Q: What does DFT-r2SCAN give for Ga3NP2 (Imm2, #44)?
A: The enthalpy of formation is -0.43 eV atom⁻¹.